Simulation summary

compound & system & theory & remark & result \\
\hline
a-WO3 surface (4.1 OH nm⁻²) representing the native oxide of tungsten & inhibitor layer of butanethiol (bound by BuSH + OH* → C4H9S* + H2O), 1.46 nm² supercell & r²SCAN+rVV10 & this method missed its lab check on layers' densities and losses; one patch of a glass that a learned potential made; this layer may not form & ΔE per molecule added, θ = 0 → 0.7 nm⁻² -0.11 eV; ΔE per molecule added, θ = 0.7 → 1.4 nm⁻² 0.02 eV; ΔE per molecule added, θ = 1.4 → 2 nm⁻² 0.08 eV; ΔE per molecule added, θ = 2 → 2.7 nm⁻² 0.30 eV; ΔE per molecule added, θ = 2.7 → 3.4 nm⁻² 0.39 eV \\
e + TiOBr → Br + TiO+ + 2e (dissociative ionization, gas phase) & - & B2GP-PLYP-D3(BJ)//ωB97X-D3(BJ) & not checked against measurements & thermochemical reaction threshold ΔE(0 K) 10.81 eV \\